## clean (111)-oriented copper surface, one impact of a neutral 50 eV Ar atom, 75° off-normal incidence, aimed along a line 1.68 Å from one top-layer Cu atom and 0.98 Å from another, substrate temperature 0 K, depths relative to the highest substrate atom, negative above it
r2SCAN molecular dynamics results
remark: one trajectory, not a mean
projectile depth d(t = 25.9 fs): -2.96 Å
projectile depth d(t = 30.1 fs): -2.80 Å
projectile depth d(t = 59.7 fs): -1.78 Å
projectile depth d(t = 74.4 fs): -1.65 Å
projectile depth d(t = 85.8 fs): -1.90 Å
projectile depth d(t = 115.9 fs): -3.02 Å

## clean β-Si<sub>3</sub>N<sub>4</sub> (0001) surface after reconstruction, one impact of a neutral 25 eV O atom, incidence angle 0° from the normal, aimed 0.1 Å from the highest Si, line passing an Si (0.6 Å below the top) at 0.10 Å and an N (at the top) at 1.66 Å, 0 K, depths below the host's topmost atom, negative if above
r2SCAN molecular dynamics results
remark: one trajectory, not a mean
projectile depth d(t = 28.7 fs): -1.06 Å
projectile depth d(t = 39.3 fs): -1.61 Å
projectile depth d(t = 49.4 fs): -2.11 Å

## fluorinated monoclinic HfO2(-111), with 18.3 F per nm², after adding 3.1 HF per nm², one impact of a neutral 25 eV Ar atom, straight down the normal, aimed 1.60 Å off the F atom sitting 2.5 Å below the top and 0.76 Å off the F atom sitting 3.6 Å below the top, slab at 0 K, depth measured downward from the host's highest atom, negative above
r2SCAN molecular dynamics results
remark: one trajectory, not a mean
projectile depth d(t = 364.4 fs): -2.92 Å

## H/Si(100)-(2×1) (two H per dimer, one on each atom), one impact of a neutral 25 eV Xe atom, straight down the normal, aimed 1.92 Å off the Si atom sitting 1.2 Å below the top and 0.14 Å off the Si atom sitting 2.5 Å below the top, slab at 0 K, depth measured downward from the host's highest atom, negative above
r2SCAN molecular dynamics results
remark: one trajectory, not a mean
projectile depth d(t = 1.3 fs): -3.42 Å
projectile depth d(t = 11.6 fs): -2.80 Å
projectile depth d(t = 22.3 fs): -2.15 Å
projectile depth d(t = 33.1 fs): -1.50 Å
projectile depth d(t = 44.1 fs): -0.85 Å
projectile depth d(t = 55.1 fs): -0.23 Å